Computed values

compound, symmetry, case, theory, E_sol(Sc) [eV], solution enthalpy ΔH_sol of Sc at the solid solubility limit [eV], Sc-induced volume change per dopant atom [Å3]
orthorhombic MoPt₃Si₄, Pnma, dilute solid solution of scandium, r2SCAN meta-GGA, -0.92, 1.74, 6.6
Nb3B4, Immm, dilute Sc solute, r2SCAN meta-GGA, -1.94, 0.17, 1.2